With HSE06 on r2SCAN geometries, we obtain for an O atom (bonded to 3 In at 1.99 to 2.17 Å) in amorphous ternary oxide containing indium and gallium in a mole ratio of 3 to 1 (quenched structure 4, no defects) (remark: such values missed their lab check; a learned potential made the glass) a C_Q (e²qQ/h) of ¹⁷O of 5.77 MHz. Calculations on an O atom (bonded to 3 In; 2.88 Å from the defect) at an O vacancy holding one H (charge -1; as H on metal; the missing O was bonded to 3 In; nearest metals In at 2.1 Å, In at 2.1 Å, In at 3.1 Å, In at 3.6 Å and Ga at 3.7 Å) in a-In–Ga–Zn–O with cation ratio In:Ga:Zn = 10:1:1 with HSE06 on r2SCAN geometries (remark: such values missed their lab check; a learned potential made the glass; it may ionize in a larger cell; metals trap two of the electrons, and in HSE06 such forms are almost never as stable as charge +1; includes a lasting rearrangement of the glass) yield a C_Q (e²qQ/h) of ¹⁷O of 6.51 MHz. With LAK on r2SCAN geometries, we obtain for an O atom (bonded to 3 In; to 3 In and 1 Zn without the defect; 2.76 Å from the defect) at an O vacancy holding one H (charge -1; as H on metal; the missing O was bonded to 1 In and 3 Zn; nearest metals In at 1.9 Å, Zn at 1.9 Å, Zn at 2.3 Å, Zn at 2.4 Å and Zn at 3.6 Å) in amorphous ternary oxide containing indium and zinc in a mole ratio of 1 to 2 (remark: such values missed their lab check; a learned potential made the glass; it may ionize in a larger cell; metals trap two of the electrons, and in HSE06 such forms are almost never as stable as charge +1) a C_Q (e²qQ/h) of ¹⁷O of 1.36 MHz. With r²SCAN, we obtain for an O atom (bonded to 2 In, 1 Ga and 1 Zn; 3.55 Å from the defect) at an O vacancy (charge +2; the missing O was bonded to 2 In and 2 Zn; nearest metals Zn at 2.2 Å, Zn at 2.7 Å, In at 2.9 Å, Ga at 3.1 Å and Ga at 3.1 Å) in amorphous In-Ga-Zn oxide (In:Ga:Zn = 3:1:1) (remark: such values missed their lab check; a learned potential made the glass) a C_Q (e²qQ/h) of ¹⁷O of -2.69 MHz and an asymmetry parameter of the nuclear quadrupole interaction of 0.10. Calculations on an O atom (bonded to 1 Ga and 3 Zn at 1.82 to 2.10 Å) in a-In–Ga–Zn–O with cation ratio In:Ga:Zn = 5:1:6 (quenched structure 4, no defects) with HSE06 on r2SCAN geometries (remark: such values missed their lab check; a learned potential made the glass) yield a C_Q (e²qQ/h) of ¹⁷O of 4.19 MHz. Calculations on an O atom (bonded to 2 In and 2 Zn; 2.63 Å from the defect) at an O vacancy holding two H (charge 0; as two H on metals; the missing O was bonded to 1 In and 2 Ga; nearest metals Ga at 2.0 Å, Ga at 2.0 Å, In at 2.4 Å, Zn at 2.9 Å and Zn at 3.0 Å) in amorphous InGaZnO4 with LAK on r2SCAN geometries (remark: such values missed their lab check; a learned potential made the glass) yield a C_Q (e²qQ/h) of ¹⁷O of 1.56 MHz. With r²SCAN, we obtain for an O atom (bonded to 1 In, 1 Ga and 2 Zn; 2.92 Å from the defect) at interstitial H (charge +1; as a hydroxyl; nearest metals Ga at 2.5 Å, Zn at 2.6 Å, In at 2.8 Å, In at 2.8 Å and In at 3.0 Å) in a-In–Ga–Zn–O with cation ratio In:Ga:Zn = 2:2:1 (remark: such values missed their lab check; a learned potential made the glass) a C_Q (e²qQ/h) of ¹⁷O of 2.20 MHz and an asymmetry parameter of the nuclear quadrupole interaction of 0.71. Calculations on an O atom (bonded to 1 In and 2 Zn; 3.23 Å from the defect) at an O vacancy holding one H (charge +1; as H on metal; the missing O was bonded to 2 In and 2 Zn; nearest metals Zn at 1.8 Å, Zn at 1.9 Å, In at 2.0 Å, In at 2.6 Å and In at 3.7 Å) in a-In–Ga–Zn–O with cation ratio In:Ga:Zn = 4:2:3 with LAK on r2SCAN geometries (remark: such values missed their lab check; a learned potential made the glass) yield a C_Q (e²qQ/h) of ¹⁷O of 5.25 MHz. Calculations on an O atom (bonded to 1 In and 3 Zn at 1.96 to 2.12 Å) in a-In–Ga–Zn–O with cation ratio In:Ga:Zn = 2:1:3 (quenched structure 1, no defects) with r²SCAN (remark: such values missed their lab check; a learned potential made the glass) yield a C_Q (e²qQ/h) of ¹⁷O of 1.64 MHz and an asymmetry parameter of the nuclear quadrupole interaction of 0.26. Calculations on an O atom (bonded to 4 In at 2.12 to 2.23 Å) in amorphous ternary oxide containing indium and zinc in a mole ratio of 5 to 1 (quenched structure 1, no defects) with r²SCAN (remark: such values missed their lab check; a learned potential made the glass) yield a C_Q (e²qQ/h) of ¹⁷O of 1.19 MHz and an asymmetry parameter of the nuclear quadrupole interaction of 0.76. With r2SCAN with semicore states, we obtain for an O atom (bonded to 3 In and 1 Ga at 1.90 to 2.52 Å) in amorphous ternary oxide containing indium and gallium in a mole ratio of 2 to 1 (quenched structure 2, no defects) (remark: such values missed their lab check; a learned potential made the glass) a C_Q (e²qQ/h) of ¹⁷O of -2.61 MHz. With r²SCAN, we obtain for an O atom (bonded to 3 Ga; 3.56 Å from the defect) at interstitial H (charge +1; as a hydroxyl; nearest metals Ga at 2.3 Å, Ga at 2.3 Å, Ga at 2.8 Å, Ga at 2.8 Å and Ga at 3.2 Å) in glassy Ga2O3 (remark: such values missed their lab check; a learned potential made the glass) a C_Q (e²qQ/h) of ¹⁷O of 5.19 MHz and an asymmetry parameter of the nuclear quadrupole interaction of 0.15. Calculations on an O atom (bonded to 3 In; 3.28 Å from the defect) at an O vacancy (charge 0; the missing O was bonded to 2 In, 1 Ga and 1 Zn; nearest metals In at 1.6 Å, In at 2.0 Å, Zn at 2.5 Å, Ga at 2.8 Å and Zn at 3.6 Å) in a-In–Ga–Zn–O with cation ratio In:Ga:Zn = 5:1:3 with HSE06 on r2SCAN geometries (remark: such values missed their lab check; a learned potential made the glass) yield a C_Q (e²qQ/h) of ¹⁷O of 4.92 MHz. With LAK on r2SCAN geometries, we obtain for an O atom (neighbours Ga at 1.87 Å (which has 4 O), In at 2.21 Å (5 O), In at 2.34 Å (5 O), In at 2.52 Å (6 O); 2.53 Å from the defect) at an O vacancy holding one H (charge +1; as H on metal; the missing O was bonded to 2 In, 1 Ga and 1 Zn; nearest metals Zn at 2.0 Å, In at 2.1 Å, Ga at 2.3 Å, In at 2.5 Å and Zn at 3.2 Å) in a-In–Ga–Zn–O with cation ratio In:Ga:Zn = 3:1:2 (remark: such values missed their lab check; a learned potential made the glass) a C_Q (e²qQ/h) of ¹⁷O of -2.19 MHz and an asymmetry parameter of the nuclear quadrupole interaction of 0.54. Calculations on an O atom (bonded to 2 In and 1 Zn; to 2 In and 2 Zn without the defect; 3.47 Å from the defect) at interstitial H (charge -1; as a hydroxyl; nearest metals Ga at 2.4 Å, Zn at 2.5 Å, Zn at 2.5 Å, Zn at 2.7 Å and Ga at 2.7 Å) in amorphous In-Ga-Zn oxide (In:Ga:Zn = 1:3:2) with HSE06 on r2SCAN geometries (remark: such values missed their lab check; a learned potential made the glass; metals trap two of the electrons, and in HSE06 such forms are almost never as stable as charge +1; includes a lasting rearrangement of the glass) yield a C_Q (e²qQ/h) of ¹⁷O of 4.21 MHz. Calculations on an O atom (bonded to 3 Ga; 2.60 Å from the defect) at an O vacancy holding one H (charge -1; as H on metal; the missing O was bonded to 2 Ga and 2 Zn; nearest metals Ga at 1.4 Å, Ga at 1.7 Å, Ga at 2.1 Å, Ga at 3.0 Å and Ga at 3.6 Å) in amorphous ternary oxide containing gallium and zinc in a mole ratio of 5 to 1 with HSE06 on r2SCAN geometries (remark: such values missed their lab check; a learned potential made the glass; metals trap two of the electrons, and in HSE06 such forms are almost never as stable as charge +1; the sign means little, as η is near 1) yield a C_Q (e²qQ/h) of ¹⁷O of 5.07 MHz.